Formula, Symmetry, System, Method, Result
CdZn15Ge16P32, I-4, -, r2SCAN, volume 20 Å³/atom
Sr3GeN3, R-3, C substituting for N, "the study of a defect (r²SCAN+rVV10, against HSE06's band edges)", "defect's formation energy in mid-gap, under the growth that favours it 2.53 eV"
Cd3BeS4, I-42m, -, r2SCAN, "electrons' distance to the next band at their edge 1.63 eV; holes' least distance to the next band, among the states near their edge 0.00 eV; hole mass in the lightest direction 0.83 mₑ; hole mass in the heaviest direction 0.90 mₑ; distance from the holes' edge to the other spin's 0.00 eV; holes' distance to the next band at their edge 0.00 eV"
InGaTe3, Cc, -, HSE06, calculated band gap 1.4 eV